First-principles data

Formula, System, Method, Energy difference ΔE with respect to the R3m phase [meV atom⁻¹]
4H-silicon carbide, input structure in space group P63mc, GFN1-xTB (tight binding), 4.22